DFT results

AlGaP (93.75% Al)/GaP interface, (110) orientation, at the in-plane lattice constant of GaAs₀.₅P₀.₅ by HSE06+SOC → conduction band step from Al₀.₉₃₇₅Ga₀.₀₆₂₅P to GaP 0.505 eV, valence band step from GaP to Al₀.₉₃₇₅Ga₀.₀₆₂₅P -0.570 eV, computed band gap of Al₀.₉₃₇₅Ga₀.₀₆₂₅P 2.17 eV, computed band gap of GaP 2.10 eV
Al0.125Ga0.875As0.875P0.125/AlAs0.6875P0.3125 on AlAs0.6875P0.3125(001) by HSE06+SOC → conduction band step from Al₀.₁₂₅Ga₀.₈₇₅As₀.₈₇₅P₀.₁₂₅ to AlAs₀.₆₈₇₅P₀.₃₁₂₅ -0.230 eV, valence band step from AlAs₀.₆₈₇₅P₀.₃₁₂₅ to Al₀.₁₂₅Ga₀.₈₇₅As₀.₈₇₅P₀.₁₂₅ 0.620 eV, computed band gap of Al₀.₁₂₅Ga₀.₈₇₅As₀.₈₇₅P₀.₁₂₅ 1.62 eV, computed band gap of AlAs₀.₆₈₇₅P₀.₃₁₂₅ 2.01 eV
Zn₀.₃₇₅Cd₀.₆₂₅S₀.₀₆₂₅Se₀.₉₃₇₅/AlAsSb (50% Sb) interface, (110) orientation, at the in-plane lattice constant of ZnS₀.₃₁₂₅Te₀.₆₈₇₅ by HSE06+SOC (remark: this method failed a lab check: barrier for electrons) → conduction band step from Zn₀.₃₇₅Cd₀.₆₂₅S₀.₀₆₂₅Se₀.₉₃₇₅ to AlAs₀.₅Sb₀.₅ 0.822 eV
SiGe (50% Ge)/Ge interface, (110) orientation, at the in-plane lattice constant of Si₀.₅Ge₀.₅ by HSE06+SOC → conduction band step from Si₀.₅Ge₀.₅ to Ge 0.0922 eV, valence band step from Ge to Si₀.₅Ge₀.₅ -0.536 eV, computed band gap of Si₀.₅Ge₀.₅ 0.991 eV, computed band gap of Ge 0.548 eV
In0.3125Al0.6875As/AlAs0.6875Sb0.3125 on AlAs0.6875Sb0.3125(001) by HSE06+SOC → conduction band step from In₀.₃₁₂₅Al₀.₆₈₇₅As to AlAs₀.₆₈₇₅Sb₀.₃₁₂₅ -0.0160 eV, valence band step from AlAs₀.₆₈₇₅Sb₀.₃₁₂₅ to In₀.₃₁₂₅Al₀.₆₈₇₅As -0.223 eV, computed band gap of In₀.₃₁₂₅Al₀.₆₈₇₅As 1.84 eV, computed band gap of AlAs₀.₆₈₇₅Sb₀.₃₁₂₅ 1.60 eV
KNbO3/BiAl0.25Y0.75O3 on NdScO3(001) by a dielectric-dependent hybrid+SOC (remark: this method failed a lab check: barrier for electrons) → conduction band step from KNbO₃ to BiAl₀.₂₅Y₀.₇₅O₃ 1.63 eV
Zn₀.₆₂₅Cd₀.₃₇₅S₀.₅₆₂₅Se₀.₄₃₇₅/AlAsP (31.25% P) interface, (110) orientation, at the in-plane lattice constant of Ge by HSE06+SOC (remark: this method failed a lab check: barrier for electrons) → conduction band step from Zn₀.₆₂₅Cd₀.₃₇₅S₀.₅₆₂₅Se₀.₄₃₇₅ to AlAs₀.₆₈₇₅P₀.₃₁₂₅ 0.379 eV
SiGe (75% Ge)/SiGe (46.875% Ge) interface, (110) orientation, at the in-plane lattice constant of Ge by HSE06+SOC → conduction band step from Si₀.₂₅Ge₀.₇₅ to Si₀.₅₃₁₂₅Ge₀.₄₆₈₇₅ -0.126 eV, valence band step from Si₀.₅₃₁₂₅Ge₀.₄₆₈₇₅ to Si₀.₂₅Ge₀.₇₅ 0.173 eV, computed band gap of Si₀.₂₅Ge₀.₇₅ 0.836 eV, computed band gap of Si₀.₅₃₁₂₅Ge₀.₄₆₈₇₅ 0.884 eV
Ba0.5Pb0.5SnO3/BaSn0.25Ti0.75O3 on PbSnO3(001) by a dielectric-dependent hybrid+SOC (remark: this method failed a lab check: barrier for electrons) → conduction band step from Ba₀.₅Pb₀.₅SnO₃ to BaSn₀.₂₅Ti₀.₇₅O₃ 0.284 eV
CaTiO₃/KTaO₃ interface, (001) orientation, at the in-plane lattice constant of SrTiO₃ by a dielectric-dependent hybrid+SOC (remark: this method failed a lab check: barrier for electrons) → conduction band step from CaTiO₃ to KTaO₃ -0.227 eV
InGaAs (87.5% In)/In₀.₈₁₂₅Al₀.₁₈₇₅As₀.₈₇₅P₀.₁₂₅ interface, (001) orientation, at the in-plane lattice constant of InAs₀.₃₇₅P₀.₆₂₅ by HSE06+SOC → conduction band step from In₀.₈₇₅Ga₀.₁₂₅As to In₀.₈₁₂₅Al₀.₁₈₇₅As₀.₈₇₅P₀.₁₂₅ 0.299 eV, valence band step from In₀.₈₁₂₅Al₀.₁₈₇₅As₀.₈₇₅P₀.₁₂₅ to In₀.₈₇₅Ga₀.₁₂₅As 0.191 eV, computed band gap of In₀.₈₇₅Ga₀.₁₂₅As 0.358 eV, computed band gap of In₀.₈₁₂₅Al₀.₁₈₇₅As₀.₈₇₅P₀.₁₂₅ 0.847 eV
AlGaN (56.25% Al)/AlGaN (12.5% Al) interface, (10−10) orientation, at the in-plane lattice constant of GaN by HSE06+SOC → conduction band step from Al₀.₅₆₂₅Ga₀.₄₃₇₅N to Al₀.₁₂₅Ga₀.₈₇₅N -0.437 eV, computed band gap of Al₀.₅₆₂₅Ga₀.₄₃₇₅N 4.12 eV, computed band gap of Al₀.₁₂₅Ga₀.₈₇₅N 3.42 eV